Calculated properties

According to PBE, neutral carbon at an interstitial site in cubic In3Te4 [Fd-3m] (supercell of 28 atoms, under indium-rich conditions) (remark: doubtful: it includes the strain energy of another functional's geometry) has a defect formation energy of 3.02 eV.